Simulation summary

formula & system & method & remark & result \\
\hline
clean Mo(110) & band of the skeletal bend at C bonded to two C, Mo and N (mixed with the skeletal bend at CH bonded to two C and two Mo; the 2nd highest in wavenumber of 3 such; one mode per cell) at the reacting site after the step aniline → NHPh* + H* (aniline dissociates at a bond to H), 1.1 nm² cell & DFT-PBEsol & not checked against measurements; the product may have lower forms & infrared intensity per cell for polarization perpendicular to the surface 0.9 km/mol \\
α-cristobalite SiO2(101) with 4.9 single silanols per nm² & band of the umbrella of CH3 bonded to C (mixed with the bend of CH bonded to two C and O; 5 modes per cell) at the reacting site after the step O-SiMe3* + [AlMe2(OiPr)]2 → O-Al2Me3(OiPr)2* + SiMe4 (earlier: SiMe3(NMe2) binds at O-H and loses NMe2 as HNMe2), 1.6 nm² cell & DFT-PBEsol & not checked against measurements; the product may have lower forms; rough, from few k-points & IR band intensity per simulation cell (sum over both field directions parallel to the surface) 99 km/mol \\
adsorbate-free Si(001)-(2x1) & band of the wag of SiH2 bonded to Ge and Si (mixed with the twist of SiH2 bonded to Ge and Si; one mode per cell) at the reacting site after the step Si2H6(g) → Si2H5* + H* (at the two atoms of one dimer (bare Si and bare Ge)), 2.4 nm² cell & DFT-PBEsol & not checked against measurements; the product may have lower forms & infrared intensity per cell for polarization perpendicular to the surface 1.8 km/mol \\
amorphous InGaZnO4 surface carrying 6.9 × 10¹⁴ OH/cm² & band of the rock of CH3 bonded to Sn (the higher in wavenumber of 2 such; 2 modes per cell) at the reacting site after the step O-SnMe3* + H2O → O-SnMe2(OH)* + CH4 (earlier: SnMe4 binds at O-H and loses Me as CH4), 1.2 nm² cell & rev-vdW-DF2 & not checked against measurements; one small patch, and a learned potential made the glass; the product may have lower forms & infrared intensity per cell for polarization perpendicular to the surface 20 km/mol \\
hydroxylated α-Al2O3(0001) (15.3 bridging OH/nm²) & band of the Al-O stretch of OH bonded to two Al (one mode per cell) at the reacting site after the step O-H* + SiMe3Cl → O-SiMe3* + HCl, 1.4 nm² cell & r2SCAN+rVV10 & not checked against measurements; the product may have lower forms; less sure, as it couples to atoms that were held & infrared intensity per cell for polarization perpendicular to the surface 3.2 km/mol \\
clean Ru(0001) & band of the symmetric N-C stretch of CH3 bonded to N (one mode per cell) at the reacting site before the step SiMe3* → SiMe2* + Me* (earlier: SiMe3(NMe2) dissociates at its bond to NMe2), 1.0 nm² cell & DFT-PBEsol & not checked against measurements & infrared intensity per cell for polarization perpendicular to the surface 2.8 km/mol \\
hydroxylated m-HfO2(-111) with 2.3 terminal and 2.3 bridging OH groups per nm² & band of the bend of OH bonded to two Hf (the lower in wavenumber of 2 such; one mode per cell) at the reacting site before the step O-H* + GaEt3 → O-GaEt2* + C2H6, 1.3 nm² cell & DFT-PBEsol & not checked against measurements & infrared intensity per cell for polarization perpendicular to the surface 25 km/mol \\
(0001)-oriented β-Si3N4 with 6.0 NH2 and 6.0 NH surface species per nm² & band of the bend of NH bonded to two Si (mixed with the antisymmetric Si-N stretch of NH bonded to two Si; the higher in wavenumber of 2 such; one mode per cell) at the reacting site before the step N-HfCl(NH2)2* + NH3 → N-Hf(NH2)3* + HCl (earlier: HfCl4 binds at N-H and loses Cl as HCl, then NH3 replaces the grafted group's Cl with NH2, releasing HCl (twice)), 1.5 nm² cell & r2SCAN+rVV10 & not checked against measurements & infrared intensity per cell for polarization perpendicular to the surface 3.7 km/mol \\